La diffusing by the vacancy mechanism in W in Im-3m (substituting for W, as a complex with a vacant W site) was studied in RPBE on r²SCAN geometries (remark: not checked against measurements), where its activation energy for migration in three dimensions equals 2.70 eV and its E_saddle,max (solute hops) − E_min (solute–vacancy pair) equals 2.70 eV. Within DFT (r2SCAN), Ca diffusing by the vacancy mechanism in W2C in P-31m (substituting for W, as a complex with a vacant W site) (remark: not checked against measurements; activation energies built on it missed their lab check) is found to have an E_m along [001] of 3.56 eV, an E_m (3D), upper bound of 3.71 eV and an E_saddle,max (solute hops) − E_min (solute–vacancy pair) of 1.82 eV. Within RPBE, diffusion of the interstitial O along the Σ3 (111)[1-10] symmetric tilt grain boundary in CsCl-type IrAl (remark: not checked against measurements; some host atoms leave their sites in the lowest form) is found to have an E_m along [1-10] of 0.69 eV, an E_m along [11-2] of 0.69 eV, a lowest activation energy for migration along the boundary minus that in the bulk of 0.44 eV and a migration barrier in the easiest direction minus the bulk's, plus the segregation energy of -1.75 eV. Within DFT (PBEsol), diffusion of Cu_i along the (10-13) twin interface in TaN (WC type) (remark: not checked against measurements) is found to have an E_m along [1-210] of 1.35 eV and an E_m along [30-3-2] of 6.35 eV. Within DFT (r2SCAN), Ca diffusing by the vacancy mechanism in AlNi in Pm-3m (substituting for Al, as a complex with a vacant Al site) (remark: not checked against measurements; activation energies built on it missed their lab check) is found to have an activation energy for migration in three dimensions of 2.48 eV and an E_saddle,max (solute hops) − E_min (solute–vacancy pair) of 2.48 eV. Within PBEsol on r²SCAN geometries, interstitial Ta diffusion in TiC in Fm-3m (remark: not checked against measurements; a lower path may be missing) is found to have an activation energy for migration in three dimensions of 3.45 eV, a formation energy of the highest transition state for Ta migration, referenced to bulk Ta of 11.17 eV and a migration barrier for purely interstitial diffusion, without occupying a host lattice site of 0.55 eV. Within RPBE, diffusion of the interstitial N along the (101)[010] symmetric tilt grain boundary in θ-CuAl2 (remark: not checked against measurements; a lower structure of the clean boundary exists) is found to have an E_m along [010] of 2.34 eV, an E_m along [-101] of 2.34 eV, a lowest activation energy for migration along the boundary minus that in the bulk of 0.84 eV and a migration barrier in the easiest direction minus the bulk's, plus the segregation energy of 0.39 eV. Within DFT (PBEsol), Ti migration by the interstitial mechanism in cubic BAs in F-43m (path: the lowest for long-range travel, charge +1) (remark: a change of spin could lower the barrier; not checked against measurements) is found to have a migration energy ΔE_m of 3.40 eV, an activation volume for migration (positive when the barrier increases with pressure) of 6.3 Å3, a dE_m/dε for in-plane biaxial strain, (001) plane (ε > 0 in tension, min. over orientations) of -88 meV/%, a highest slope of migration energy vs. tensile biaxial strain in the (001) plane among hop orientations of -70 meV/%, a (∂E_m/∂ε)_min over orientations, uniaxial stress along [110], tension positive of -118 meV/% and a maximum strain derivative of the migration barrier over orientations, uniaxial stress along [110] (tensile strain positive) of 49 meV/%. Within RPBE on r²SCAN geometries, Be diffusing by the vacancy mechanism in AlRu in Pm-3m (substituting for Ru, as a complex with a vacant Ru site) (remark: not checked against measurements; an upper bound; activation energies built on it missed their lab check) is found to have an activation energy for migration in three dimensions of 2.19 eV and an E_saddle,max (solute hops) − E_min (solute–vacancy pair) of 1.90 eV. Interstitial Pt diffusion in NiSi2 in Fm-3m was studied in optB86b-vdW on r²SCAN geometries (remark: not checked against measurements), where its activation energy for migration in three dimensions equals 2.13 eV and its formation energy of the highest transition state for Pt migration, referenced to bulk Pt equals 3.01 eV. Within DFT (r2SCAN), diffusion of the interstitial N along the coincidence interface of tetragonal MoSi2(110) with Ti-terminated TiN(111) (near-coincidence 4:9 cell, rotated through 0.1°, TiN layer under 0.9% and 0.6% in-plane strain) (remark: this method missed its lab check; an idealized interface) is found to have an E_m along [-111] of 1.96 eV, an activation energy for in-plane migration normal to [-111] of 1.96 eV, a lowest activation energy for migration along the boundary minus that in the bulk of 1.00 eV and a migration barrier in the easiest direction minus the bulk's, plus the segregation energy of -2.81 eV. Within DFT (r2SCAN), Ir migration by the vacancy mechanism in MoSi2 in I4/mmm (starting from Ir on Si's site and a vacancy of Si, whose lowest pair has Ir moved to Mo's site) (remark: not checked against measurements; an upper bound; activation energies built on it missed their lab check) is found to have a migration energy in the (001) plane of 1.45 eV and an E_m (3D), upper bound of 3.79 eV. diffusion of the pair of substitutional B and a vacancy on Si sites along the coincidence interface of tetragonal WSi2(110) with Ti-terminated TiN(111) (near-coincidence 4:9 cell, rotated through 0.2°, TiN layer under 1.2% and 0.4% in-plane strain) was studied in DFT (PBEsol) (remark: the same calculation in r2SCAN missed its lab check; an idealized interface), where its E_m along [-111] equals 2.47 eV, its activation energy for in-plane migration normal to [-111] equals 2.47 eV, its lowest activation energy for migration along the boundary minus that in the bulk equals 1.78 eV and its migration barrier in the easiest direction minus the bulk's, plus the segregation energy equals 0.62 eV. Within DFT (r2SCAN), diffusion of the pair of substitutional Cl and a vacancy on Si sites along the (114)[1-10] symmetric tilt grain boundary in C11b WSi2 (remark: not checked against measurements) is found to have an E_m along [1-10] of 2.22 eV, an E_m along [22-1] of 4.12 eV, a lowest activation energy for migration along the boundary minus that in the bulk of 0.65 eV and a migration barrier in the easiest direction minus the bulk's, plus the segregation energy of -2.29 eV. Within DFT (r2SCAN), vanadium diffusing by the vacancy mechanism in TiSi in Pnma (Ti-site substitution plus Ti vacancy, b < c < a cell convention) (remark: not checked against measurements; activation energies built on it missed their lab check) is found to have an E_m along [010] of 3.33 eV, an E_m (3D), upper bound of 3.62 eV and an E_saddle,max (solute hops) − E_min (solute–vacancy pair) of 3.33 eV. diffusion of the pair of substitutional P and a vacancy on Ni sites along the (110) twin boundary in MnP-type NiSi was studied in DFT (PBEsol) (remark: not checked against measurements; a path might leave an antisite behind), where its E_m along [001] equals 1.96 eV and its E_m along [1-10] equals 1.96 eV. Interstitial Au diffusion in NbN in P-6m2 was studied in DFT (r2SCAN) (remark: not checked against measurements), where its migration energy in the (001) plane equals 2.36 eV, its activation energy for migration in three dimensions equals 3.26 eV, its formation energy of the highest transition state for Au migration, referenced to bulk Au equals 15.57 eV, its true interstitial energy above the ground-state configuration on a host lattice site equals 1.30 eV and its migration barrier for purely interstitial diffusion, without occupying a host lattice site equals 1.96 eV. Within hybrid DFT (HSE06), Ga migration by the interstitial mechanism in cubic Sc2O3 in Ia-3 (path: the lowest for long-range travel, charge +3) (remark: not checked against measurements) is found to have a migration energy ΔE_m of 1.49 eV, an activation volume for migration (positive when the barrier increases with pressure) of 6.4 Å3, a dE_m/dε for in-plane biaxial strain, (001) plane (ε > 0 in tension, min. over orientations) of -141 meV/%, a highest slope of migration energy vs. tensile biaxial strain in the (001) plane among hop orientations of -45 meV/%, a (∂E_m/∂ε)_min over orientations, uniaxial stress along [110], tension positive of -106 meV/% and a maximum strain derivative of the migration barrier over orientations, uniaxial stress along [110] (tensile strain positive) of 48 meV/%. Interstitial Ti diffusion in Ta4N3 in I4/mmm (rock-salt (B1) derivative with ordered vacancies) was studied in optB86b-vdW on r²SCAN geometries (remark: not checked against measurements), where its migration energy in the (001) plane equals 2.50 eV, its activation energy for migration in three dimensions equals 2.68 eV and its formation energy of the highest transition state for Ti migration, referenced to bulk Ti equals 8.99 eV. Ru diffusing by the vacancy mechanism in Al3Ni2 in P-3m1 (substituting for Al, as a complex with a vacant Al site) was studied in DFT (r2SCAN) (remark: not checked against measurements; activation energies built on it missed their lab check), where its migration energy in the (001) plane equals 1.44 eV, its E_m (3D), upper bound equals 1.65 eV and its E_saddle,max (solute hops) − E_min (solute–vacancy pair) equals 1.44 eV. Within RPBE on r²SCAN geometries, Fe migration by the interstitial mechanism in VN in P-6m2 (remark: not checked against measurements) is found to have an activation energy for migration in three dimensions of 2.04 eV and a formation energy of the highest transition state for Fe migration, referenced to bulk Fe of 9.30 eV. diffusion of the pair of substitutional P and a vacancy on Rh sites along the Σ5 (310)[001] symmetric tilt grain boundary in CsCl-type RhAl was studied in DFT (r2SCAN) (remark: not checked against measurements; a path might leave an antisite behind), where its E_m along [1-30] equals 4.47 eV, its lowest activation energy for migration along the boundary minus that in the bulk equals -1.50 eV and its migration barrier in the easiest direction minus the bulk's, plus the segregation energy equals -4.38 eV. diffusion of the interstitial C along the coincidence interface of tetragonal MoSi2(110) with two sheets of graphene (4 surface cells on 13 of graphene, rotated 13.9°, with graphene strained by 2.1% and 1.8%) was studied in r²SCAN+rVV10 (remark: the same calculation in r2SCAN missed its lab check; an idealized interface), where its E_m along [-111] equals 1.65 eV, its activation energy for in-plane migration normal to [-111] equals 1.65 eV, its lowest activation energy for migration along the boundary minus that in the bulk equals 1.13 eV and its migration barrier in the easiest direction minus the bulk's, plus the segregation energy equals -2.78 eV. Within PBEsol on r²SCAN geometries, La diffusing by the vacancy mechanism in Ti in P63/mmc (substituting for Ti, as a complex with a vacant Ti site) (remark: not checked against measurements) is found to have a migration energy in the (001) plane of 1.19 eV, an E_m (3D), upper bound of 1.24 eV, an E_saddle,max (solute hops) − E_min (solute–vacancy pair) of 1.19 eV and a binding energy of the solute–vacancy pair (positive values mean binding) of 1.11 eV. Ge diffusing by the vacancy mechanism in WC in P-6m2 (substituting for C, as a complex with a vacant C site) was studied in RPBE on r²SCAN geometries (remark: not checked against measurements; activation energies built on it missed their lab check), where its migration energy in the (001) plane equals 3.49 eV, its E_m (3D), upper bound equals 5.65 eV and its E_saddle,max (solute hops) − E_min (solute–vacancy pair) equals 2.97 eV. Within RPBE on r²SCAN geometries, interstitial Mg diffusion in AlTi2C in P63/mmc (remark: not checked against measurements) is found to have a migration energy in the (001) plane of 0.22 eV, an E_m (3D), upper bound of 7.22 eV and a formation energy of the highest transition state for Mg migration, referenced to bulk Mg of 2.10 eV. Interstitial Mg diffusion in WN in Pm-3m was studied in DFT (r2SCAN) (remark: not checked against measurements; a structure wasn't relaxed in its final electronic state), where its activation energy for migration in three dimensions equals 7.66 eV and its formation energy of the highest transition state for Mg migration, referenced to bulk Mg equals 6.36 eV. diffusion of the interstitial Cu along the Σ11 (113)[1-10] symmetric tilt grain boundary in rock-salt TiN was studied in RPBE (remark: not checked against measurements; a path might leave an antisite behind), where its E_m along [33-2] equals 2.74 eV, its lowest activation energy for migration along the boundary minus that in the bulk equals -0.42 eV and its migration barrier in the easiest direction minus the bulk's, plus the segregation energy equals -7.31 eV. Na migration by the interstitial mechanism in Ti2CN in I41/amd (an ordered alloy) was studied in optB86b-vdW on r²SCAN geometries (remark: not checked against measurements), where its activation energy for migration in three dimensions equals 0.66 eV and its formation energy of the highest transition state for Na migration, referenced to bulk Na equals 10.38 eV. Within DFT (PBEsol), vacancy-assisted diffusion of substitutional Si on Zn sites in zinc-blende ZnS (path: the lowest for long-range travel, charge 0) (remark: not checked against measurements) is found to have a migration energy ΔE_m of 1.98 eV, an activation volume for migration (positive when the barrier increases with pressure) of -4.2 Å3, a dE_m/dε for in-plane biaxial strain, (001) plane (ε > 0 in tension, min. over orientations) of -97 meV/%, a highest slope of migration energy vs. tensile biaxial strain in the (001) plane among hop orientations of 116 meV/%, a (∂E_m/∂ε)_min over orientations, uniaxial stress along [110], tension positive of -59 meV/% and a maximum strain derivative of the migration barrier over orientations, uniaxial stress along [110] (tensile strain positive) of 64 meV/%. Zn diffusing by the vacancy mechanism in Ti2N in P42/mnm (substituting for Ti, as a complex with a vacant Ti site) was studied in DFT (r2SCAN) (remark: not checked against measurements; activation energies built on it missed their lab check), where its E_m along [001] equals 2.25 eV and its E_m (3D), upper bound equals 2.27 eV. Within RPBE on r²SCAN geometries, Si diffusing by the vacancy mechanism in TaB2 in P6/mmm (substituting for Ta, as a complex with a vacant Ta site) (remark: not checked against measurements; an upper bound; activation energies built on it missed their lab check) is found to have a migration energy in the (001) plane of 4.28 eV, an E_m (3D), upper bound of 6.65 eV and an E_saddle,max (solute hops) − E_min (solute–vacancy pair) of 0.88 eV.